Computed values

ThMn2Pt3Sb3 (space group Imm2)
functional: DFT-r2SCAN
total magnetic moment per atom: 1.01 μB/atom

La5RuGe3 (space group #193)
functional: DFT-r2SCAN
total magnetic moment per atom: 0.00 μB/atom

IrBi2 (space group #157)
functional: DFT-r2SCAN
total magnetic moment per atom: 0.00 μB/atom

CsK3Si2As4 (space group #8)
functional: r²SCAN+rVV10
total magnetic moment per atom: 0.00 μB/atom

Bi2GaZrVO9 (space group #1)
functional: r²SCAN+rVV10
total magnetic moment per atom: 0.00 μB/atom

iridium monoboride (IrB) (space group #63)
functional: DFT-PBEsol
total magnetic moment per atom: 0.00 μB/atom

Na2V2As2O (space group #139)
functional: DFT-r2SCAN
total magnetic moment per atom: 0.00 μB/atom

La2Ru2Al2B (space group I4/mmm)
functional: DFT-PBEsol
total magnetic moment per atom: 0.00 μB/atom

BaSrPb2O6 (space group #31)
functional: DFT-r2SCAN
total magnetic moment per atom: 0.00 μB/atom

La2Au5Ge3 (space group Ibam)
functional: DFT-r2SCAN
total magnetic moment per atom: 0.00 μB/atom

Ba3Ti2Nb2O12 (space group Pn-3m)
functional: DFT-HSE06
total magnetic moment per atom: 0.00 μB/atom

KNaMgSnSe4 (space group #89)
functional: r²SCAN+rVV10
total magnetic moment per atom: 0.00 μB/atom